First-principles data

RPBE on r2SCAN geometries predicts that vacancy-assisted Ca migration in Ru2Al3 in I4/mmm, No. 139 (on Ru's site, paired with a vacancy of Ru, rich limits set by the pure elements or spontaneous vacancies, ignoring other compounds) (remark: the same calculation in r2SCAN missed its lab check; diffusion in real samples may be far faster) has an E_a for diffusion, equilibrium c_v, Ru-rich of 4.44 eV and an E_a for diffusion, equilibrium c_v, Al-rich of 2.76 eV.
r2SCAN+rVV10 predicts that the band of the Si-O stretch of O bonded to Hf and Si (one mode per cell) at the reacting site after the step O-H* + Hf(MeCp)2Me(OMe) → O-Hf(MeCp)2(OMe)* + CH4 on α-cristobalite SiO2(101) slab bearing 4.9 single silanols (≡Si-OH) per square nanometer of surface (1.6 nm² cell) (remark: not checked against measurements; the product may have lower forms) has an infrared intensity I_⊥ (per cell, field perpendicular to the surface plane) of 210 km/mol.
DFT-PBEsol gives NaTaO3 (perovskite) ((111) film at +2% biaxial strain, space group P21/c) (remark: not checked against measurements) a lowest zone-centre optical mode frequency (20-atom cell, LO–TO splitting neglected) of 45 cm-1 and a highest Γ-point optical phonon frequency (20-atom cell, without LO-TO splitting) of 922 cm-1.
r2SCAN ΔSCF on r2SCAN+rVV10 geometries predicts that a Ti atom (in C6H18N3Ti; bonded to 3 N, and to 3 Cu of the surface) of the adsorbed product of the step Ti(NMe2)4 → Ti(NMe2)3* + NMe2* on uncovered (100) face of copper (coverage 0.99 per nm²) (remark: its lab check passed, but had no case like this; its calibration, in a metal, may not carry over; the product may have lower forms; less sure for a transition metal in a compound) has a Ti 2p3/2 core-level binding energy (CLBE, Fermi-level reference, aligned to one measured peak) of 455.14 eV.
HISS gives a Si vacancy near the interface of SiO2 on Si0.5Ge0.5(001) strained to Si (4.9 Å into the Si0.5Ge0.5 from interface 1, at a site bonded to 2 Ge + 2 Si) (remark: one site in one model; a nearby site is lower; a lower state of another sort isn't counted; a broken-symmetry spin state; the same calculation in HSE06 missed its lab check) a (0/-1) charge transition level above the VBM of Si0.5Ge0.5 of 0.41 eV.
TASK on r2SCAN geometries predicts that GaAlAs2 (space group P-4m2) in which Se replaces 1.56% of the As atoms (3.4×10²⁰ cm⁻³) (ordered alloy, periodic array of neutral dopants, at the undoped r2SCAN lattice, no spin-orbit coupling) (remark: not checked against measurements) has an electron Fermi energy (E_F − E_c) from the unperturbed host band structure at the same carrier concentration of 0.369 eV and a Fermi-level density of states N(E_F) for the same number of electrons in rigid host bands of 2.9e+21 per eV per cm³.
DFT-r2SCAN gives an In atom (with a share of the trapped electrons; neighbours O at 2.17, 2.18, 2.19 and 2.20 Å; nearest metal Ga at 2.63 Å; 1.56 Å from the defect) at an O vacancy (charge 0; the missing O was bonded to 1 In, 2 Ga and 1 Zn; nearest metals In at 1.6 Å, Ga at 1.7 Å, Ga at 2.3 Å, Zn at 2.8 Å and Ga at 3.4 Å) in amorphous In-Ga-Zn oxide (In:Ga:Zn = 2:3:1) (remark: such values missed their lab check, which had only other elements; a learned potential made the glass; the sign means little, as η is near 1) a quadrupole coupling constant C_Q of ¹¹⁵In of 205 MHz and an asymmetry parameter of the nuclear quadrupole interaction of 0.97.
optB88-vdW//rev-vdW-DF2 predicts that the reaction CH3OH* → CH3* + OH* on Mo(110) precovered with 10.7 O per nm² (1.12 nm² cell) (remark: not checked against measurements; the layer has a lower arrangement that the search missed) has a ΔE_r (each adsorbed species calculated separately) of -1.26 eV.
r2SCAN+rVV10 predicts that a C atom (in C3H9Si; bonded to 3 H and Si; C-Si 1.88 Å) of reacted SiMe3Cl (split into C3H9Si (on O) and Cl (on Ti)) on bare rutile TiO2(110) (coverage 0.87 per nm²) (remark: other products may be lower) has a carbon–hydrogen bond length of 1.09 angstrom and a Δz above the uppermost heavy atom of the adsorbate-free surface of 1.8 angstrom.
transition-state theory on RPBE//r2SCAN+rVV10 predicts that the etch step (*Ge)GeH2Cl + HF(g) + H2O(g) → *GeH + GeH2ClF(g) + H2O(g) (HF breaking the last Ge-Ge back bond, with H2O as the proton's relay) on H/Ge(111) at a coverage of one H on every top-layer Ge atom (1.25 nm² cell) (remark: r2SCAN+rVV10 missed its lab check on barriers; a barrierless path may exist) has a base-10 logarithm of the first-order rate constant in s⁻¹ for reaction of the adsorbed reactant at 25 °C of -15.3, a base-10 logarithm of the first-order rate constant in s⁻¹ for reaction of the adsorbed reactant at 250 °C of -4.2 and a base-10 logarithm of the first-order rate constant in s⁻¹ for reaction of the adsorbed reactant at 600 °C of 1.6.
DFT-PBEsol predicts that ZrO2 (polar orthorhombic Pca2₁) doped with Pr on 6.25% of the cation sublattice and charge-balanced by vacancies on 1.56% of O sites (stress-free, one quasi-random Zr30Pr2O63 cell, uniform polarization reversal with oxygen crossing the cation planes, through Pbcm) (remark: the same calculation in r2SCAN+rVV10 missed its lab check; real films switch at far lower fields) has an ideal coercive field from the steepest point of the switching energy profile, forward of 15.1 MV/cm and a theoretical intrinsic coercivity from the steepest slope of the polarization-reversal path, backward of 14.4 MV/cm.
r2SCAN+rVV10 predicts that the reaction Zn-O + HCl → Zn-Cl + H-O of one molecule with one Zn-O bond in a-InGaZnO4 (at one 2.01 Å bond picked as typical, with the attacked Zn bonded to 4 O, and the leaving O to 2 Zn and 2 In at angles of 107°, 118° and 127° to the bond) (remark: this method missed its lab check on reaction energies; a learned potential made the glass; other bonds change too; the search is unsure in glasses with a metal; the molecule falls apart with no barrier; includes a lasting rearrangement of the glass) has an energy change on reaction, starting from the free gas and the gas-free glass (negative when favoured) of 0.13 eV.